- A-type lanthanum oxide, Sc substitutional on La, charge -1, spin 1/2, about Cs symmetry, nucleus: Sc with 4 O at 2.00 to 2.02 Å, part of the defect, 3.52 Å from the atom with the most spin: HSE06 (remark: not checked against measurements; the cell is far too small for this state) e²qQ/h of ⁴⁵Sc -32.8 MHz, η_EFG 0.05
- HfZrO4 [Pc], F on O's site next to Sc on Hf's site, polar orthorhombic phase, Hf and Zr in alternate (001) planes, charge +1, spin 1/2, on the O site with 2 Hf and 1 Zr at a mean 2.11 Å, about C1 symmetry, nucleus: Sc with 6 O at 2.07 to 2.25 Å and 1 F at 2.15 Å, part of the defect, 2.25 Å from the atom with the most spin: r²SCAN on HSE06 geometries (remark: not checked against measurements; a lower, rearranged state exists) e²qQ/h of ⁴⁵Sc 16.6 MHz
- wurtzite gallium nitride [P63mc, no. 186], Mn–Sc defect pair (Mn_Ga–Sc_Ga), charge -1, spin 5/2, about Cs symmetry, nucleus: Sc with 4 N at 2.02 to 2.07 Å, part of the defect, 3.2 Å from the atom with the most spin: DD-PBE0 on HSE06 geometries (remark: not checked against measurements) e²qQ/h of ⁴⁵Sc 8.05 MHz
- rutile tin dioxide, Sc substitutional on Sn, charge +1, spin 1, about C2v symmetry, nucleus: Sc with 6 O at 2.01 to 2.27 Å, part of the defect, 2.27 Å from the atom with the most spin: HSE06 (remark: not checked against measurements) e²qQ/h of ⁴⁵Sc -29.2 MHz, η_EFG 0.06
- periclase (magnesium oxide), Sc–vacancy defect pair (Sc_Mg–Va_Mg), charge 0, spin 1/2, about Cs symmetry, nucleus: Sc with 6 O at 2.03 to 2.18 Å, part of the defect, 4.59 Å from the atom with the most spin: DD-PBE0 on HSE06 geometries (remark: not checked against measurements; HSE06, which gave the structure, may spread the hole too far) e²qQ/h of ⁴⁵Sc 8.77 MHz
- monoclinic hafnium oxide [P21/c, no. 14], Lu–Sc defect pair (Lu_Hf–Sc_Hf), charge -1, spin 1/2, about C1 symmetry, nucleus: Sc with 7 O at 2.06 to 2.25 Å, part of the defect, 2.1 Å from the atom with the most spin: PBEsol on HSE06 geometries (remark: not checked against measurements; this charge is never the stable one; the sign means little, as η is near 1) e²qQ/h of ⁴⁵Sc -6.82 MHz